When thermal ALD of PtSi on Si-terminated PtSi(011) (axes b < a < c) from Pt(CH2CHCH2)2, then SiH4, then H2 (doses: 10 Pa for 2 s then 100 Pa for 10 s then 100 Pa for 10 s, with 5 s purges) is calculated with a mean-field microkinetic model on r²SCAN+rVV10//rev-vdW-DF2 (worse than guessing on published processes) (remark: this model missed its lab check; growth from the precursor alone may be false; the model has no sink for the precursor's carbon, so any that stays limits growth; saturation is unsure, as dense layers rebuild the surface; self-limited growth, off the film's composition), the net Pt growth per cycle (200 °C) is 0.55 atoms/nm² and the net Si growth per cycle (200 °C) is 0.38 atoms/nm².